DFT results

Al2 C1 Te1(11-20) surface [R3m], 9.0 Å thick film | DFT (PBEsol) | average distance from each atom to its closest neighbor 2.104 Å | film thickness measured between the outermost atomic centers 8.451 Å | separation of the closest pair of atoms 1.855 Å
Co1 Ni1 Se4(110) surface [P2/m], 8.7 Å thick film | DFT (PBEsol) | average distance from each atom to its closest neighbor 2.332 Å | film thickness measured between the outermost atomic centers 7.096 Å | separation of the closest pair of atoms 2.264 Å
Ca1 Ge2 Mn2(100) surface [I4/mmm], 5.9 Å thick film | DFT (PBEsol) | average distance from each atom to its closest neighbor 2.517 Å | film thickness measured between the outermost atomic centers 4.104 Å | separation of the closest pair of atoms 2.366 Å
Mo1 W1(100) surface [Cmmm], 9.4 Å thick film | DFT (PBEsol) | average distance from each atom to its closest neighbor 2.642 Å | film thickness measured between the outermost atomic centers 7.565 Å | separation of the closest pair of atoms 2.610 Å
Co3 Ge2(11-20) surface [P-6m2], 3.9 Å thick film | DFT (PBE) | average distance from each atom to its closest neighbor 2.415 Å | film thickness measured between the outermost atomic centers 2.415 Å | separation of the closest pair of atoms 2.403 Å
TiWRh2 [P4/mmm], (110) surface, 7.9 Å film | DFT (PBEsol) | average distance from each atom to its closest neighbor 2.557 Å | film thickness measured between the outermost atomic centers 6.561 Å | separation of the closest pair of atoms 2.485 Å
hexagonal graphite (C), sheet, 4-layer | rev-vdW-DF2 | average distance from each atom to its closest neighbor 1.423 Å | out-of-plane distance between the outermost atoms 9.958 Å | average interlayer distance d 3.319 Å
Ni2 Pd1(10-10) surface [P-3m1], 4.6 Å thick film | DFT (PBE) | average distance from each atom to its closest neighbor 2.428 Å | film thickness measured between the outermost atomic centers 3.249 Å | separation of the closest pair of atoms 2.366 Å
C1 Ge1 Si2(11-20) surface [P3m1], 6.9 Å thick film | DFT (PBE) | average distance from each atom to its closest neighbor 2.006 Å | film thickness measured between the outermost atomic centers 6.849 Å | separation of the closest pair of atoms 1.832 Å
MgGeP2 [I-42d], (110) surface, 6.2 Å film | DFT (PBE) | average distance from each atom to its closest neighbor 2.351 Å | film thickness measured between the outermost atomic centers 4.778 Å | separation of the closest pair of atoms 2.212 Å
RbBSe3 [P21/c], (010) surface, 6.1 Å film | DFT (PBEsol) | average distance from each atom to its closest neighbor 2.310 Å | film thickness measured between the outermost atomic centers 4.031 Å | separation of the closest pair of atoms 2.038 Å
β-HgS(110) surface, 10.4 Å thick film | DFT (PBEsol) | average distance from each atom to its closest neighbor 2.499 Å | film thickness measured between the outermost atomic centers 8.650 Å | separation of the closest pair of atoms 2.468 Å